First-principles data

formula & system & theory & remark & result \\
\hline
free-standing (011) slab of polar orthorhombic (Pca21) HfO2 with 8 cation layers & polar axis c, at -1.5% biaxial strain, with 1 × (OH⁻ added on the positive face and H⁺ added on the negative face) per 36 Å² cell & r2SCAN+rVV10 & not checked against measurements & surface energy (mean of both faces, relative to the equally strained crystal and free H2O at 0 K) 1.46 J/m2; energy relative to the bulk monoclinic (P21/c) phase without strain and free H2O at 0 K 474.5 meV per cation; energy of the equally strained crystal that it was cut from relative to the bulk monoclinic (P21/c) phase without strain 64.5 meV per cation \\
free-standing (111) slab of polar orthorhombic (Pca21) ZrO2 with 3 cation layers & polar axis c, 1×2 cell, with 1 × (O²⁻ added on the positive face and O²⁻ taken off on the negative face) per 92 Å² cell & PBEsol on r2SCAN+rVV10 geometries & not checked against measurements & surface energy (mean of both faces) 1.21 J/m2; energy relative to the bulk monoclinic (P21/c) phase 626.2 meV per cation; energy of the crystal that it was cut from relative to the bulk monoclinic (P21/c) phase 52.3 meV per cation; energy change from the bare film (per pair of charges put on the faces, negative if favorable) -0.305 eV; vacuum level at the polarization's positive face minus that at its negative face 0.11 eV \\
slab model of the monoclinic Hf0.5Zr0.5O2 (011) surface (P21/c, free-standing, 8 cation layers) & Hf and Zr in alternate planes, with 2 H2O taken up on each face per 38 Å² cell & LDA on r2SCAN+rVV10 geometries & the same calculation in r2SCAN+rVV10 missed its lab check & surface energy (mean of both faces, relative to the crystal and free H2O at 0 K) 0.08 J/m2; energy change from the bare film (per H2O taken up, negative if favorable) -1.971 eV \\